First-principles data

Compound, Symmetry, System, Theory, Remark, Result
HfZrO4 (hafnium zirconate), Pc, "Al dopant on a Hf site complexed with an O vacancy (Al(Hf)–V(O)), polar orthorhombic phase, Hf and Zr in alternate (001) planes, charge +2, spin 1/2, on the O site with 2 Hf and 2 Zr at a mean 2.19 Å, about C1 symmetry, nucleus: O with 1 Al at 1.96 Å, 1 Hf at 2.05 Å and 1 Zr at 2.19 Å, 2.39 Å from the atom with the most spin", HSE06, -, principal component of A(¹⁷O) with the smallest absolute value -7.36 MHz; ¹⁷O A-tensor eigenvalue of intermediate magnitude -8.00 MHz; principal component of A(¹⁷O) with the largest absolute value -95.1 MHz; core spin-polarisation contribution to A_iso(¹⁷O) 24.7 MHz
amorphous SiO2 with a surface OH density of 4.1 nm⁻², -, "band of the skeletal bend at CH bonded to two C and Hf (the lower in wavenumber of 2 such; 2 modes per cell) at the reacting site before the step O-H* + O-Hf(C5H5)(NMe2)2* → (O)2Hf(C5H5)(NMe2)* + HNMe2 (earlier: HfCp(NMe2)3 binds at O-H and loses NMe2 as HNMe2), supercell cross-section 1.5 nm²", PBEsol, "not checked against measurements; one small patch, and a learned potential made the glass; rough, from few k-points", "integrated IR absorption intensity per cell, summed over both in-plane polarisations 8.9 km/mol"
rutile SnO2, P42/mnm, "H migration by the interstitial mechanism, path: the lowest for long-range travel along one line, charge +1", PBEsol, not checked against measurements, "migration energy 0.61 eV; migration volume (positive if pressure raises the barrier) -0.4 Å3; dE_m/dε for in-plane biaxial strain, (001) plane (ε > 0 in tension) -1 meV/%; smallest signed change in migration barrier per unit tensile strain over all orientations, uniaxial stress along [100] -17 meV/%; (∂E_m/∂ε)_max over orientations, uniaxial stress along [100], tension positive 17 meV/%"
gas-phase dissociation tBuNH2 → CH3C(CH2)(CH3)NH2 + H, -, parent molecule: tert-butylamine, r2SCAN-D4//ωB97X-D3(BJ), not checked against measurements, "bond strength (BDE, 0 K) 4.07 eV"
amorphous In-Ga-Zn oxide (In:Ga:Zn = 1:4:1), -, "Ga atom (with a share of the trapped electrons; neighbours O at 1.96, 1.96 and 1.96 Å; nearest metal In at 2.67 Å; 1.53 Å from the defect) at an O vacancy holding one H (charge -1; as H on metal; the missing O was bonded to 1 In and 2 Ga; nearest metals Ga at 1.5 Å, In at 1.6 Å, Ga at 2.3 Å, Ga at 3.3 Å and Zn at 3.6 Å)", HSE06 on r2SCAN geometries, "such values missed their lab check; a learned potential made the glass; metals trap two of the electrons, and in HSE06 such forms are almost never as stable as charge +1", ⁷¹Ga quadrupole coupling constant (C_Q) -17.5 MHz; EFG asymmetry parameter η 0.32
Cl-adatom-covered β-Mo2N(001) (Mo/N-terminated), -, cell cross-section 1.08 nm^2, r2SCAN+rVV10//rev-vdW-DF2, not checked against measurements, "E_f per adsorbate at 0.9 nm⁻² (average, referenced to Cl2(g)) -3.09 eV; E_f per adsorbate at 3.7 nm⁻² (average, referenced to Cl2(g)) -3.08 eV; E_f per adsorbate at 5.6 nm⁻² (average, referenced to Cl2(g)) -3.05 eV; E_f per adsorbate at 6.5 nm⁻² (average, referenced to Cl2(g)) -2.93 eV; E_f per adsorbate at 7.4 nm⁻² (average, referenced to Cl2(g)) -2.80 eV; E_f per adsorbate at 9.3 nm⁻² (average, referenced to Cl2(g)) -2.58 eV"
CH2NH2* on Si-terminated Mo3Si(110), -, -, rev-vdW-DF2, -, "shortest interfacial C–Si bond, adsorbate C to surface Si 1.94 Å; shortest interfacial N–Mo bond, adsorbate N to surface Mo 2.29 Å; C-H bond length of the adsorbed species 1.10 Å; C-N bond length of the adsorbed species 1.50 Å; maximum N-H bond length within the adsorbate 1.03 Å"
short-circuited thin-film capacitor of (001)-oriented P4mm BaTiO3 contacted by the SrO planes of two SrRuO3(001) electrodes, -, "17 cation planes thick, ending in TiO2, cubic perovskite SrRuO3 strained to fit the film, abrupt single-domain model, with Hf in place of all the outermost cations at its top interface, polarized toward the top interface", RPBE on r2SCAN+rVV10 geometries, the same calculation in HSE06 missed its lab check; a band edge may be pinned at the Fermi level, electron barrier height for polarization directed away from the interface 0.92 eV; electron Schottky barrier height with polarization pointing toward the interface 0.20 eV; Schottky barrier for holes Φ_Bp (P away from the contact) 0.97 eV; p-type Schottky barrier with polarisation pointing towards the interface 1.69 eV
amorphous oxide of In and Ga in the atomic ratio 3:1, -, "O atom (bonded to 3 In and 1 Ga at 1.86 to 2.27 Å), pristine structure from quench run 2", LAK on r2SCAN geometries, such values missed their lab check; a learned potential made the glass, electric quadrupole coupling constant C_Q of the O-17 nucleus -1.85 MHz
clean (10-10) surface of wurtzite ZnO, -, "surface Zn atom (bonded to 3 O, and to Cl of the adsorbate; 0.1 Å above the adsorbate-free surface's top heavy atom; one of 4 alike) beside the adsorbed product of the step HfCl3* → HfCl2* + Cl* (earlier: HfCl4 dissociates at its bond to Cl), θ = 0.75 nm⁻²", r2SCAN ΔSCF on r2SCAN+rVV10 geometries, "its lab check passed, but had no case like this; the product may have lower forms", "ΔBE(Zn 2p3/2) vs. the substrate peak 0.66 eV; Zn 2p3/2 CLS in the initial-state approximation, relative to the substrate peak 0.55 eV; final-state contribution to the Zn 2p3/2 core-level shift relative to the substrate peak 0.11 eV"
H-passivated Si(001)-(2×1), -, "reaction H* + H* → H2(g) (recombinative desorption) at neighbouring atoms of two dimers in one row (Si-H and C-H), periodic surface cell, 2.36 nm²", r2SCAN+rVV10, this method missed its lab check on barriers, ΔE‡ 3.15 eV; reverse activation energy from the adsorbed products 0.46 eV
a Si vacancy with added 2 H near the interface of Si3N4 on Si(001), -, 3.8 Å into the Si from interface 1, HSE06, one site in one model, "spin-only total magnetic moment of the supercell, charge state -1 1 μ_B; largest Hirshfeld atomic magnetic moment, on Si, in charge state -1 0.32 μ_B"
Ru (elemental ruthenium), -, "migration of the F interstitial, path: the lowest for long-range travel along one line", RPBE, -, migration energy 0.46 eV
BH2 adsorbed on Mo(110) already carrying 2.9 (CH3)3CN adsorbates per square nanometre, -, cell cross-section 1.75 nm^2, optB88-vdW//rev-vdW-DF2, the same calculation in rev-vdW-DF2 missed its lab check on clean surfaces; the clean surface's cell may differ in width, ΔE_ads relative to the clean surface (positive = weaker adsorption) 0.10 eV
the gas-phase reaction Ta(iPr)F4 → TaF4 + iPr, -, -, a collision-limit estimate on ωB97M(2)//PBE0-D3(BJ), not checked against measurements, "log10 k_∞ (s⁻¹), upper bound, 200 °C -10.5; log10 k_∞ (s⁻¹), upper bound, 300 °C -5.3; log10 k_∞ (s⁻¹), upper bound, 400 °C -1.7"
P substituting for Al at the metastable form of the coincidence interface of IrAl(110) with O-terminated α-quartz SiO2(0001), -, "areal solute density 1/1.27 nm⁻², commensurate 10:6 surface cells, θ = 0°, ε(SiO2) = 1.4%, -0.6%", r²SCAN, "this method missed its lab check; an idealized interface, with no sites tried inside the SiO2; the partner has distorted; the clean interface may be only metastable; the host has moments that may be an artifact; the conductor would break within itself first; the fracture surfaces are metastable; the bare oxygen-rich face may have a lower form", "ΔW_sep per solute atom (Rice-Wang), solute on the IrAl fracture surface, negative for embrittlement -2.07 eV; change in interfacial work of separation ΔW_sep per area, solute on the IrAl side after fracture -0.26 J/m2"
Co adatom on free-standing monolayer 2H-WSe2, -, -, r2SCAN+rVV10, -, favoured charge state q for E_F in the middle of the gap 0.00 e
bare copper(111), -, "reaction [C4H9O3P]H* + RuO4 → [C4H9O3P]RuO3(OH)* at a full inhibitor layer of butylphosphonic acid (bound by BuPO3H2 → PC4H10O3* + ½ H2; 5.4 per nm²), less one molecule per cell,, simulation cell cross-section 1.48 nm²", optB88-vdW//r2SCAN+rVV10, not checked against measurements; the reference layer relaxed to a lower form, energy change of reaction from isolated reactants to adsorbed products -1.31 eV
Si (elemental silicon), Fd-3m, "silicon interstitial at the extrinsic Frank partial, Burgers vector 1/3⟨111⟩, line along ⟨110⟩, fault plane (111), core structure: 5/7 ring, with every atom fourfold, one defect per 15.4 Å of line", r²SCAN, -, lowest-energy site to core center distance (q = 0) 1.7 Å; excess Voronoi cell volume in the defect-free core at its preferred segregation site (charge state 0) 3.0 %
H-covered Si(001)-2×1 with unrebonded SB steps, -, "reaction Cl(g) + H* → HCl(g) (abstraction by a radical) at a surface Si atom at a step's edge, 4.73 nm² cell", HSE06-D3(BJ)//r2SCAN+rVV10, not checked against measurements; an electron probably moves on adsorption; other bonds change too; the surface has already gained unpaired spins, "energy of adsorption before reaction, with negative values for bound states -1.88 eV"
bare TiN(100), -, "surface Ti atom (bonded to 5 N, and to Cl of the adsorbate; level with the adsorbate-free surface's top heavy atom; one of 4 alike) beside intact adsorbed MoCl5, coverage 0.86 per nm²", r2SCAN ΔSCF on r2SCAN+rVV10 geometries, "its lab check passed, but had no case like this; may be in another magnetic state; may include a change of magnetic state", ΔBE(Ti 2p3/2) vs. the substrate peak -0.64 eV; final-state contribution to the Ti 2p3/2 core-level shift relative to the substrate peak -1.04 eV
amorphous phase of In-Ga-Zn-O with 1:1:2 cation stoichiometry, -, "Zn atom (neighbours O at 1.82, 1.89 and 1.95 Å; nearest metal Zn at 2.68 Å; 3.0 Å from the defect) at an O vacancy (charge +2; the missing O was bonded to 2 In and 2 Zn; nearest metals Zn at 2.0 Å, In at 2.4 Å, In at 2.4 Å, Zn at 3.0 Å and Ga at 3.4 Å)", HSE06 on r2SCAN geometries, such values missed their lab check; a learned potential made the glass; includes a lasting rearrangement of the glass, nuclear quadrupole coupling constant C_Q of ⁶⁷Zn 55.1 MHz; EFG asymmetry parameter η 0.52
amorphous form of Ga2O3, -, "Ga atom (bonded to 4 O at 1.80 to 1.84 Å), pristine structure from quench run 1", r2SCAN with semicore states, "such values missed their lab check; a learned potential made the glass; the sign means little, as η is near 1", ⁷¹Ga quadrupole coupling constant (C_Q) 6.8 MHz
B–H bond scission in adsorbed BH to give adatoms on fluorine-precovered Rh(111) (13.9 F atoms/nm²), -, cell cross-section 1.01 nm^2, harmonic transition-state theory on r2SCAN+rVV10//rev-vdW-DF2, "the same calculation in rev-vdW-DF2 missed its lab check on clean surfaces' barriers; an adsorbed atom has sunk below the surface; only an estimate, as no saddle converged; the slab's lower magnetic state isn't used", "log10 of the reverse rate constant in s⁻¹ at 300 °C, per site at unit coverages 10.5"
polar orthorhombic (Pca21) Hf0.5Zr0.5O2 with Ca on 3.12% of the cation sites and compensating vacancies on 1.56% of the O sites, -, "one Zr16Hf15CaO63 quasi-random supercell as a single-domain (111) film, equibiaxial strain of -1%, Voigt axes set with 1 on the long axis and 3 on the polarization vector counted from the fluorite structure", r2SCAN+rVV10, not checked against measurements, "effective piezoelectric coefficient d33,f of a clamped film along the film normal -2.87 pm/V"
polar orthorhombic (Pca21) ZrO2 with Cd on 3.12% of the cation sites and compensating vacancies on 1.56% of the O sites, -, "fully relaxed, single Zr31CdO63 SQS", r2SCAN+rVV10, not checked against measurements, computed E_gap (counting any defect levels) 3.54 eV
D022 tantalum trialuminide, I4/mmm, -, PBEsol + Boltzmann transport with electron-phonon scattering, the same calculation in r2SCAN missed its lab check on Hall coefficients for a constant mean free path; the functionals disagree on the Hall coefficient's sign, "295 K ordinary Hall coeff. (low field, B along a, − for electrons, + for holes) -36.6 ×10⁻¹⁰ m³/C; ordinary weak-field Hall coefficient at 295 K with the field along the c axis (negative for electron-like carriers) 74.7 ×10⁻¹⁰ m³/C; ordinary ⟨R_H⟩ (295 K, B → 0, orientation average) 0.508 ×10⁻¹⁰ m³/C"
gaseous Al(vinyl)⁻, -, "doublet, anion of: vinylaluminium", ωB97X-D3(BJ), more diffuse functions might bind the anion more; the ion is at best metastable, Hirshfeld charge of the aluminum atom -0.47 e; vinyl group Hirshfeld charge -0.53 e; Hirshfeld N_α − N_β for the Al atom 0.77; vinyl ligand spin population (Hirshfeld analysis) 0.23
one Pb atom on free-standing monolayer 1H-MoSe2 with one Se vacancy in the upper face, -, at the transition state for passing through, r2SCAN+rVV10, -, "z (mid-plane of the sheet = 0) -1.64 Å; net atomic charge of Pb from Bader analysis 0.48 e; Hirshfeld spin population of Pb, N↑ − N↓ 0.14 μ_B; net magnetic moment (spin) 2 μ_B; minimum Pb–Se separation 2.49 Å; minimum Pb–Mo separation 2.67 Å"
Ti3AlC(001)/a-HfO2/Ti3AlC(001) stack, -, model's 8 Hf atoms bonded to eight O in the amorphous HfO2 in a stack, PBEsol on r2SCAN geometries, atoms' shifts narrowly missed their lab check; one small model of the interface; the stack's own moments are left out; the shift's zero is unsure by a few tenths of an eV; the frozen core made Hf's shifts 21% too large in test molecules, average initial-state Hf 4f binding energy minus the mean value in the amorphous HfO2 layer 3–5.5 Å from the metal 0.15 eV; minimum initial-state Hf 4f core-level shift relative to the mean line in amorphous HfO2 3 to 5.5 Å from the metal -0.17 eV; highest hafnium 4f core-level binding-energy shift (initial state) from the average over the amorphous HfO2 region 3 to 5.5 Å from the metal 0.62 eV
the gas-phase addition WO2Cl2 + H2O → WO(OH)2Cl2, -, -, PW6B95-D3(BJ)//ωB97X-D3(BJ), not checked against measurements, "Δ‡H at 298 K (singlet PES, referenced to separated reactants) 47.5 kJ mol⁻¹"
Ni-for-N substitution in a suspended h-BN monolayer, -, -, rev-vdW-DF2, the conduction band edge is a weakly bound state; such values missed their lab check, (0/+1) donor level below the conduction band 3.00 eV; (-1/0) acceptor level below the conduction band 0.38 eV